DFT results

| Crystal | Space group | System | Theory | Result |
|---|---|---|---|---|
| PtO2 | R-3m | - | r2SCAN+rVV10 | electron density-of-states effective mass 3.272 m_0; electron effective mass in the lightest direction 0.886 m_0; electron effective mass in the heaviest direction 1.158 m_0; energy separation to the next conduction band at the CBM 1.64 eV; hole density-of-states effective mass 6.95 m_0; hole effective mass in the lightest direction 2.078 m_0 |
| Cs2InBiH2 | Imm2 | gap: own, wavelength: 589, thickness: 500 | r2SCAN with independent particles and r2SCAN's gap | electronic contribution to the relative permittivity at the independent-particle level 6.74 |
| ScNiAl4 | Cmcm, orthorhombic | - | phonons alone in r2SCAN, at 300 K | electron mean free path λ at 300 K (r2SCAN) 10.2 nm |
| ScCuP2 | P21/m | - | DFT (r2SCAN) | ρ(300 K) 36.8 micro-ohm cm |
| ZnBeSe2 | Cm | - | PET-MAD, harmonic (on a structure that the potential relaxed and DFT didn't) | wavenumber of the lowest-lying q = 0 optical phonon computed with an ML potential (negative for an unstable mode) 67 1/cm; highest zone-centre mode wavenumber from an ML force field neglecting LO/TO splitting 518 1/cm; lowest cell-doubling zone-boundary phonon frequency (MLIP, imaginary modes shown as negative) 55 1/cm; frequency of the most unstable phonon mode with a machine-learned interatomic potential (negative, or 0 if all modes are stable) 0 1/cm; maximum phonon frequency (machine-learning potential) 540 1/cm; average phonon frequency from a machine-learning interatomic potential 237 1/cm |
| Nb3B4 | Immm | - | r2SCAN, for the best-conducting or the mean polarisation | energy of the first plasmon for the polarisation of highest conductivity or averaged over polarisations 22.99 eV |
| Li2Au | Fm-3m, cubic | - | DFT (r2SCAN) | minimum principal-axis plasma energy ħω_p,min 5.27 eV; solar absorptivity of a planar surface 31 %; localized surface plasmon resonance quality factor −ε1/ε2 at 633 nm 2.07; reflectance at 633 nm 77 %; T_vis (daylight, 10 nm thick film) 68 % |
| Ra2PtAu | Amm2, orthorhombic | - | linear response in PBEsol | electron-phonon coupling constant λ 0.26 |
| AuPH2 | R32, rhombohedral | - | r2SCAN+rVV10 | net magnetization 0.00 μB per atom |
| KAlSi | P63/mmc, hexagonal | - | r2SCAN+rVV10 | principal EFG component Vzz at Al 5.31 10²¹ V/m²; asymmetry parameter of the electric field gradient at the aluminum site 0.00; highest ²⁷Al NQR frequency 5.65 MHz; ²⁷Al QCC 18.82 MHz |
| lead molybdate | I41/amd, tetragonal | gap: own, wavelength: 589, thickness: 500 | r2SCAN with independent particles and r2SCAN's gap, at 589 nm | refractive index n at 589 nm (below the direct band gap) 2.30; birefringence Δn at 589 nm for a photon energy below the direct gap 0.233 |
| In13N3 | R3m, rhombohedral | - | r2SCAN+rVV10 | rms electron velocity at the Fermi level 10.87 10⁵ m/s; ρλ product 19.0 10⁻¹⁶ Ω m²; ρλ along the worst axis 98.3 10⁻¹⁶ Ω m²; largest principal value of the plasma frequency tensor 6.64 eV; plasma frequency anisotropy (ωp,max − ωp,min) 4.58 eV |